DFT results

With DFT (r2SCAN), we obtain for O_i in amorphous InGaZnO4 with a low mass density of 5.24 g/cm³ (at a site where it rests at charge 0 as a peroxide ion, with O bonded to Ga at 1.93 Å, Zn at 2.25 Å, In at 2.48 Å, and O bonded to Zn at 2.11 Å, In at 2.15 Å, Zn at 2.38 Å) (remark: a learned potential made the glass; not checked against measurements, and a related check on crystals missed; a single hole may be bound too weakly; one site in one model; a lower form of another sort isn't counted) a (−/0) acceptor level below the conduction band of 0.89 eV, a (2−/−) double acceptor level below the conduction band of 1.00 eV, an acceptor ionization energy (−/0) of 0.61 eV and a (2−/−) double acceptor level above the valence band of 0.50 eV.

With detailed balance with unit sticking on rev-vdW-DF2, we obtain for adsorbed Ni(CO)4 on Ni(111) (remark: this method missed its lab check on binding energies; some starts fell apart, so it may be short-lived) a lg(k_des/s⁻¹) at T = 200 °C of -11.7, a lg(k_des/s⁻¹) at T = 300 °C of -6.8 and a lg(k_des/s⁻¹) at T = 400 °C of -3.3.

With PBE0-D3(BJ), we obtain for the gas-phase reaction SiI → Si + I an initial-state Si-I bond length for the ligand that is lost of 2.445 angstrom, a total Mayer-Wiberg bond order to the leaving ligand of 1.38, a relaxed force constant of the breaking bond of 177 N/m, a sum of Bader atomic charges over the leaving ligand in the reactant of -0.55 e and an electronic dissociation energy to unrelaxed fragments of 326 kJ mol⁻¹.

With r2SCAN-D4//PBE0-D3(BJ), we obtain for the gas-phase reaction CH3CH(CH3)CHC(CH3)CH3 → Hdmpd + H2 (Hdmpd: 2,4-dimethyl-1,3-pentadiene) (remark: not checked against measurements) an enthalpy of reaction at 298 K of 113.5 kJ mol⁻¹.

Calculations on a surface Al atom (bonded to 3 N, and to N of the adsorbate; level with the adsorbate-free surface's top heavy atom; one of 2 alike) beside reacted SiMe2(NMe2)2 (split into C4H12NSi (on Al and N) and C2H6N (on Al)) on bare AlN(10-10) surface (areal coverage of 1.08 per square nanometer) with HSE06 ΔSCF on r2SCAN+rVV10 geometries (remark: its lab check passed, but had no case like this; its calibration, in a metal, may not carry over; other products may be lower) yield an Al 2p3/2 BE (vs. E_vac of the adsorbate-free surface, one-point calibration to experiment) of 77.53 eV.

With rev-vdW-DF2, we obtain for adsorbed SiHCl on Rh(111) a sum of net atomic Bader charges over the adsorbate of 0.57 e, a ΔΦ upon adsorption (1 adsorbate per 1.01 nm²) of -0.16 eV and an ω_max of the adsorbate (harmonic) of 2110 cm-1.

With PBEsol on rescaled r2SCAN geometries, we obtain for B trapped at a vacancy of Si in RuSi in Pm-3m (B next to 4 Ru and 1 Si, including the vacancy's formation, B taken from α-rhombohedral B, removed Si referred to the pure element) (remark: not checked against measurements) a solution energy without ZPE correction of 1.90 eV.

With r2SCAN+rVV10, we obtain for single Cr atom on unsupported 1H-phase MoTe2 monolayer with one substitutional O at an upper-face Te site (adsorbed from below) a net Bader charge of Cr of 0.54 e, a m_Hirshfeld(Cr) of 4.74 μB, a total magnetic moment of 6 μB and a distance of closest approach between Cr and Te atoms of 2.73 angstrom.

With rev-vdW-DF2, we obtain for the band of the umbrella of CH3 bonded to Si (3 modes per cell) at the reacting site after the step O-H* + SiMe3(NMe2) → O-SiMe3* + HNMe2 on (OH + H)/Si(100)-(2×1) with one pair on every dimer and all pairs oriented alike along the row (A_cell = 1.2 nm²) (remark: the product may have lower forms) an intensity-weighted mean harmonic frequency of 1237 cm-1.

With DFT (PBEsol), we obtain for O at the (10-12)[1-210] symmetric tilt grain boundary in hcp Ti (one solute atom per 0.81 nm²) (remark: only its sign in r2SCAN was checked against measurements; the host has moments that may be an artifact) a Δ(2γ_int) per solute atom in the Rice-Wang model, solute in the as-cleaved position (negative = embrittling) of 0.40 eV.

With ωB97M-V//ωB97X-D3(BJ), we obtain for gaseous TaCl2(OMe) (name: dichloro(methoxo)tantalum) a Ta 5d character of the excess-electron orbital in the relaxed anion of 50 %, a Ta 6s character of the excess-electron orbital in the relaxed anion of 43 %, a proportion of the added electron's orbital lying outside the occupied shells of the free atoms at the optimized anion geometry of 5 % and a root-mean-square (RMS) radius of the orbital occupied by the extra electron in the geometry-optimized anion of 2.0 angstrom.

With RPBE on rescaled r2SCAN geometries, we obtain for a pair of substitutional W and S atoms on the Cu sublattice of Cu in Fm-3m, No. 225 (4.55 Å pair in a 108-site cell, parent sites 4.37 Å apart, 2 host atoms common to both first shells) (remark: the same calculation in r2SCAN missed its lab check on indium's pairs in Cu and Ag; the interaction reaches far, so further shells and periodic images may matter) an Eb (positive if bound) of 0.101 eV.